DFT results

compound, space group, method, remark, result
monoclinic Ta2Ni7, C2/m, LAK, -, computed band gap E_g 0.00 eV
trigonal Ti3Co2Cu, P-3m1, EAM (force field), without LO-TO splitting, ω_max(Γ) 270 cm⁻¹